Computed values

formula, symmetry, theory, remark, hole effective mass mh* harmonically averaged over directions [m_0]
B2GeO6Zn, No. 148, TM, doubtful, 1.955
SrP2O6, P-31m, DFT-LDA, doubtful, 5.891
Mo3S5Se, No. 156, DFT-LDA, -, 0.840
NaRhSe2, No. 160, r2SCAN meta-GGA, -, 1.620